Formula, Symmetry, Case, Method, Remark, Result
Ca₂Nb₂SnGe, Cmcm, uniaxial [010] strain of +1%, r2SCAN meta-GGA, -, unit-cell parameter a 5.824 Å; lattice constant b 16.77 Å; c 5.816 Å; volumetric mass density 5.347 g/cc; mean nearest-neighbour distance 2.902 Å; smallest first-neighbour distance of tin 2.931 Å
Cr₂Au₃Cu, P4/mmm, -, DFT (PBEsol), not the ground state, heat of formation 0.20 eV atom⁻¹
AsS, C2/c, -, DFT-LDA, -, hole eff. mass (directional harmonic avg.) 0.529 mₑ
Zn2TiO4, P4322, -1.5% biaxial strain in the (001) plane, DFT (PBEsol), -, strain energy Es 3.031 meV per atom; avg. in-plane stress (+ = tension) -2.930 GPa
PtPd₃Ni₂Si₃, Amm2, -0.75% (001) biaxial strain, r2SCAN meta-GGA, -, first-shell Pd bond distance (max.) 2.873 Å; εzz (z normal to the (001) plane) 0.924 %
Au2InSn, Cm, -, r2SCAN meta-GGA, doubtful, energy relative to the R3m ordering 21.54 meV per atom
CaWMnP₂, I4̄m2, uniaxial [100] strain of +2%, PBEsol+SOC, -, magnetic moment per atom 0.46 Bohr magnetons per atom
LiLa₂FeO₆, R3̄, -, LDA+U, not the ground state, volume per atom 10.6 Å3/atom
Li₂AlH₅, P4/mmm, -, PBEsol+SOC, -, electron effective mass m* 0.66 mₑ
HgMnTe2, P3m1, -, PET-OMat-S (machine-learned potential), not the ground state, heat of formation -0.13 eV atom⁻¹
Ni2CuSb, P4/mmm, -, PET-OMat-S (machine-learned potential), without LO-TO splitting, highest phonon wavenumber at q = 0 (without LO–TO splitting) 218 1/cm
VCuAl, P4/nmm, -0.5% biaxial strain in the (100) plane, r2SCAN meta-GGA, -, volume per atom 13.2 Å3/atom